Computed values

crystal, space group, system, functional, remark, smallest-magnitude principal value of the ⁶⁹Ga hyperfine tensor [MHz], gallium-69 hyperfine parameter along the principal axis of second-strongest coupling [MHz], largest-magnitude principal value of the ⁶⁹Ga hyperfine tensor [MHz]
β-Ga2O3, -, "defect pair of a Ga-site vacancy and S on the O site (V(Ga)–S(O)), charge 0, spin 1/2, on the Ga site with 4 O at a mean 1.84 Å and the O site with 3 Ga at a mean 1.87 Å, about C1 symmetry, nucleus: Ga with 6 O at 1.95 to 2.13 Å, 3.43 Å from the atom with the most spin", hybrid DFT (HSE06), "a lower, rearranged state exists; the isotropic part lacks core polarization", -27.1, -27.5, -27.8
zinc-blende GaAs, F-43m, "Ga on As's site next to O on As's site, charge 0, spin 1/2, about C1 symmetry, nucleus: Ga with 1 Ga at 2.37 Å and 3 As at 2.46 to 2.48 Å, 2.37 Å from the atom with the most spin", hybrid DFT (HSE06), "rough, as it's sensitive to the k-mesh; the isotropic part lacks core polarization", -63.2, -64.7, -67.1
GaN, -, "defect pair of a Ga-site vacancy and Zn on the Ga site (V(Ga)–Zn(Ga)), charge -1, spin 3/2, about C1 symmetry, nucleus: Ga with 4 N at 1.93 to 1.95 Å, 5.16 Å from the atom with the most spin", hybrid DFT (HSE06), the isotropic part lacks core polarization, -31.3, -34.0, -34.9